According to r²SCAN+rVV10 with HSE06 band edges, a La substitutional on Al in cubic ordered AlSb0.75As0.25 [No. 215] (an ordered alloy, in the growth that favours it most, with chemical potentials relative to the elements of -2.54 eV for La and 0 eV for Al) (remark: not converged with the cell's size; the defect may not keep this charge in a larger cell; not checked against measurements) has an E_form at the VBM (q = -1) of 4.25 eV.

According to LC-ωPBE-D3(BJ)/SMD//B3LYP-D4, the wet-etch step in which H3PO4 in water breaks the Y-O bond of the Y2O3 cluster model Y(OH)2(H2O)-OY(OH)2(H2O) (3 further explicit waters, etchant at 1 mol/L, a path on which the metal first binds the new group) (remark: this method missed its lab check; in ωB97M-V/SMD it lies below a neighboring minimum, so is no barrier from that side; includes the metal's uptake of water; the metal may hold too few waters; forms with a further bridge, which can be much lower, were left out) has a relative Gibbs energy of TS2 (Y-O formation and H transfer, 25 °C, separated reactants = 0) of -142.2 kJ/mol and a Gibbs energy ΔG of the Y–O bond-breaking transition state TS3 at 25 °C referenced to infinitely separated reactants of -140.8 kJ/mol.

According to HSE, a Sr–N defect pair (Sr(Hf)–N(O)) in baddeleyite-type hafnium oxide (charge +2, spin 1/2, on the O site with 3 Hf at a mean 2.08 Å, about C1 symmetry, nucleus: Hf with 7 O at 2.03 to 2.36 Å, 3.24 Å from the atom with the most spin) (remark: the isotropic part lacks core polarization) has a smallest-magnitude principal value of the ¹⁷⁷Hf hyperfine tensor of 15.2 MHz, a hafnium-177 hyperfine interaction tensor eigenvalue with the middle absolute value of 15.3 MHz and a hafnium-177 hyperfine interaction tensor eigenvalue farthest from zero of 20.7 MHz.

At the RPBE//rev-vdW-DF2 level, the surface reaction NH3(ads) → NH2(ads) + H(ads) on Al/Co-terminated CoAl(110) initially covered with AlCl at 6.6 per nm² (0.91 nm² cell) (remark: not checked against measurements) shows a ΔE of reaction with adsorbates at infinite separation of 0.01 eV.

At the HSE level, B on Mg's site next to Ti on Mg's site in MgO [Fm-3m] (charge +2, spin 1/2, about C1 symmetry, nucleus: B with 3 O at 1.40 Å and 3 Mg at 2.43 Å, part of the defect, 3.67 Å from the atom with the most spin) (remark: in a test radical the isotropic part was over 25% off the all-electron value) shows an isotropic ¹¹B hyperfine coupling constant of 0.03 MHz and an A_dip(¹¹B) (A∥ = A_iso + 2A_dip) of 0.50 MHz.

At the optB88-vdW//rev-vdW-DF2 level, SiH2OCH(CH3)2 adsorbed on Si/Ti-terminated Ti5Si3(0001) (remark: the same calculation in rev-vdW-DF2 missed its lab check; the program warned about an electronic state) shows a ΔEf [CH4(g)/H2O(g)/SiH4(g)/H2(g) reference] of -1.24 eV.

According to r²SCAN+rVV10 on r²SCAN geometries, interstitially incorporated Sr in amorphous Si2N2O (mean over cells' lowest sites) (remark: not checked against measurements; a learned potential made the glass; the guest binds to a flaw of the glass in some cells) has a (0/2+) level relative to the valence band maximum of 1.70 eV.

According to GGA-PBEsol, the band of the Si-O stretch of OH bonded to Hf and Si (mixed with the torsion of OH bonded to Si; 2 modes per cell) at the reacting site before the step Hf-O-H* + SiH3(NiPr2) → Hf-O-SiH3* + HNiPr2 (earlier: HfCl4 binds at O-H and loses Cl as HCl, then H2O replaces the grafted group's Cl with OH, releasing HCl (three times)) on OH-terminated α-cristobalite SiO2(101) with 4.9 single Si-OH groups per nm² (1.6 nm² cell) has a d_avg of the bonds involved in the stretching mode of 1.679 Å.

According to r²SCAN, a vanadium substitutional on Nb in trigonal Nb2N (diniobium nitride) [No. 162] (rich limits set by the pure elements or spontaneous vacancies, ignoring other compounds) (remark: not checked against measurements) has a dissolution energy of V from bulk V (Nb-rich) of 0.33 eV and a dissolution energy of V from bulk V (N-rich) of -1.25 eV.

According to r²SCAN+rVV10, a silicon dangling bond back-bonded to three oxygen atoms near the interface of SiO2 with Si0.5Ge0.5(001) coherently strained to Si (3.6 Å into the amorphous SiO2 from interface 2, total charge 0, reaction: Si• + H2S → Si-SH + H) (remark: one path at one site in one model; an end point may not be fully relaxed; not checked against measurements) has an IS energy referenced to the separated reactants, neutral dangling bond and gas-phase H2S of -0.44 eV, an ETS relative to neutral DB + H2S(g) of -0.29 eV and an energy change from the isolated neutral dangling bond and gaseous H2S to the final state of -0.33 eV.

According to ωB97M-V/SMD//B3LYP-D4, the aqueous oxidation of the Ge-Ge bond of Ge(OH)2-Ge on an edge of a ten-atom cage cut from germanium and capped with H, as on a (100) face (a cluster model of germanium) by peracetic acid (3 further explicit waters, etchant at 1 mol/L, multistep oxidation) (remark: this method missed its lab check; probably too high, as this functional overestimates saddles with a long O-O bond) has a Gibbs energy of the third transition state relative to the separated reactants (2 Ge-O bonds form, Ge-Ge breaks and O-O breaks, 25 °C) of 98.2 kJ/mol.

According to GGA-PBEsol, Mo at the coincidence heterointerface of Rh(111) on Si-terminated 3C-SiC(111) (one solute atom per 0.75 nm², matched at 4:3 surface cells, rotated by 30°, SiC strained by 0.7% and 0.7%) (remark: the same calculation in r2SCAN missed its lab check; an idealized interface, with no sites tried inside the SiC; the conductor would break within itself first) has a Rice-Wang change in cleavage work per impurity atom (negative when embrittling), impurity left on the Rh side of the cleaved interface of -0.26 eV.